According to DFT (r2SCAN), an O atom (neighbours In at 2.11 Å (which has 6 O), In at 2.11 Å (5 O), In at 2.20 Å (6 O)) in amorphous In-Zn-O with In:Zn = 2:1 (no defects, quench #4) (remark: not checked against measurements; a learned potential made the glass) has an initial-state O 1s core-level binding energy shift relative to the O average in the defect-free film of 0.11 eV.